DFT results

crystal  symmetry  theory  net spin moment [Bohr magnetons per atom]
SrCu$_{3}$O$_{4}$  Cmmm  TM  0.1